Calculated properties

gas-phase reaction SbMe2(SH) → SbMe2 + SH; PBE0-D3(BJ); Sb-L bond length in the reactant (L = leaving ligand, bound through S) 2.434 Å; summed Wiberg-Mayer bond order to the departing ligand 0.93; relaxed force constant of the cleaved bond, before cleavage 179 N/m; atoms-in-molecules (AIM) charge on the leaving ligand in the reactant -0.45 e; bond snapping energy (electronic, unrelaxed fragments) 281 kJ mol⁻¹
β-Si3N4(0001) with 6.0 NH2 and 6.0 NH per nm², reaction N-SiH2I* + H → N-SiH2* + HI (ligand's removal by a hydrogen atom; following N-H* + SiH2I2 → N-SiH2I* + HI; the grafted Si is bonded to one NH of the surface), 1.50 nm² cell; HSE06-D3(BJ)//r²SCAN+rVV10 with a ωB97M-V cluster correction (remark: not checked against measurements; no other adsorption site was searched); pre-reaction adsorption energy (negative = energetically favorable) -0.03 eV
substitutional Sb on the Sn site in a freestanding puckered SnS monolayer; r²SCAN+rVV10 (remark: an unsure charge correction; such values missed their lab check); (-1/-2) double acceptor level above the valence band 2.31 eV; (-1/-2) double acceptor level below the conduction band -0.44 eV; position of the -1/-2 defect transition level relative to E_vac -2.65 eV
gaseous BMe2(AsH3), name: (arsine)dimethylboron; ωB97M-V//ωB97X-D3(BJ) (remark: not checked against measurements); vertical detachment energy of the rearranged anion 3.16 eV
otherwise clean (10-10)-oriented In0.25Ga0.75N surface, reaction CH3* + H* → CH4(g) (recombinative desorption) at two bonded surface atoms (Ga-CH3 and N-H), surface cell area 1.39 nm²; rev-vdW-DF2//r²SCAN+rVV10 (remark: r2SCAN+rVV10 missed its lab check on barriers; one random arrangement of the alloy); activation energy Ea 2.30 eV; reverse reaction barrier relative to the adsorbed product state 1.05 eV
low-density non-crystalline InGaZnO4 (mass density 4.75 g/cm³), Zn atom (bonded to 3 O; 3.62 Å from the defect) at an O vacancy holding one H (charge +1; as H on metal; the missing O was bonded to 3 In; nearest metals In at 2.0 Å, In at 2.2 Å, In at 2.3 Å, Ga at 3.2 Å and Zn at 3.6 Å); r2SCAN (remark: such values missed their lab check; a learned potential made the glass); ⁶⁷Zn quadrupole coupling C_Q (eQV_zz/h) 50.4 MHz; electric field gradient asymmetry parameter 0.71
bixbyite diindium trioxide in Ia-3, Fe interstitial (Fe_i), defect conc. 1E20/cm3, q = +3, 5 unpaired e⁻, excl. free-carrier scattering; HSE06 (partly with r²SCAN force constants) + T-matrix and Boltzmann transport (remark: the same calculation in r2SCAN missed its lab check on dopants that give free carriers; the defect's scattering is probably a little low; leaves out scattering by the defect's spin or reorientation); ⟨τph-def⁻¹⟩ at 0.5 THz 0.52 ns⁻¹; ⟨τph-def⁻¹⟩ at 1 THz 23 ns⁻¹; ⟨τph-def⁻¹⟩ at 1.5 THz 300 ns⁻¹; ⟨τph-def⁻¹⟩ at 2 THz 100 ns⁻¹; ⟨τph-def⁻¹⟩ at 3 THz 180 ns⁻¹; ⟨τph-def⁻¹⟩ at 4 THz 160 ns⁻¹
bare W(110), N atom (in C8H22MoN4; bonded to 2 C and Mo, and to W of the surface; N-C 1.44 to 1.46 Å, N-Mo 2.29 Å, N-surface W 2.14 Å; one of 2 alike) of reacted Mo(NMe2)4 (split into C8H22MoN4 (on W) and 2 × H (on W)), coverage 0.88 per nm²; r²SCAN+rVV10 (remark: other products may be lower); vertical position with respect to the top non-H surface atom prior to adsorption 2.1 Å
α-AlF3(01-12) with one added AlF3 unit, ligand transfer F* + SiCl4 → Cl* + SiFCl3, which hands Cl to the added Al atom (originally bonded to 5 F; already with 2 Cl in place of as many F), 1.92 nm² cell; HSE06-D3(BJ)//r²SCAN+rVV10 (remark: r2SCAN+rVV10 missed its lab check on barriers; a higher saddle may lie on the way; the barrier may be largely the molecule's release from another site); forward activation barrier starting from the adsorbed reactant 0.79 eV; ETS relative to the separated reactants 0.12 eV
amorphous 1:3:2 indium-gallium-zinc oxide, O atom (bonded to 1 In, 1 Ga and 1 Zn at 1.83 to 2.20 Å), melt-quench model no. 4, without defects; r2SCAN (remark: such values missed their lab check; a learned potential made the glass); oxygen-17 quadrupolar coupling C_Q 4.08 MHz; electric field gradient asymmetry parameter 0.12
α-quartz silicon(IV) oxide in P3221, vacancy-Mg pair (VO–MgSi), charge +1, spin 1/2, about C1 symmetry, nucleus: O with 1 Si at 1.57 Å and 1 Mg at 1.80 Å, 2.82 Å from the atom with the most spin; HSE06 (remark: HSE06, which gave the structure, may spread the hole too far); ¹⁷O HFC principal value Aii (lowest in magnitude) -3.72 MHz; oxygen-17 hyperfine interaction tensor eigenvalue with the middle absolute value -3.87 MHz; principal component of A(¹⁷O) with the largest absolute value -29.5 MHz; core spin-polarisation contribution to A_iso(¹⁷O) 7.01 MHz
cyclo[CH(SiI)CHCHCHCH]* → cyclo[CH(Si)CHCHCHCH]* + I* on Si-terminated tetragonal MoSi2(112); rev-vdW-DF2 (remark: not checked against measurements); energy of reaction with all species adsorbed separately -0.06 eV
free pair of neutral fluorine and ruthenium atoms, b = 0 trajectory on the lowest electronic state found, as a function of relative translational energy; scalar-relativistic CCSD(T) (remark: not checked against measurements); minimum interatomic separation R_min in a collision at 1 eV 1.425 Å; minimum interatomic separation R_min in a collision at 3 eV 1.372 Å; minimum interatomic separation R_min in a collision at 10 eV 1.256 Å; minimum interatomic separation R_min in a collision at 30 eV 1.083 Å; minimum interatomic separation R_min in a collision at 100 eV 0.854 Å; minimum interatomic separation R_min in a collision at 300 eV 0.657 Å
2H-moly disulfide, Br atom occupying a S lattice site (BrS); r²SCAN+rVV10; Bader charge of the Br atom in charge state +1 -0.33 e; Bader charge of the Br atom in charge state 0 -0.39 e; Bader charge of the Br atom in charge state -1 -0.45 e
La-doped wurtzite Ga0.75Sc0.25N with La on 8.33% of cation sites, cell relaxed to zero stress, single Ga32Sc12La4N48 SQS, lowest-energy polarization inversion path found with no imposed uniformity, 48 f.u.; HSE06 on r²SCAN+rVV10 geometries; calculated band-gap energy (at the transition state) 2.78 eV
cubic Ni4N (tetranickel nitride) in Pm-3m; optB88-vdW//rev-vdW-DF2 (remark: only collinear orders in a small cell were searched); total magnetization per formula unit 1.32 μB; maximum local magnetic moment 0.63 μB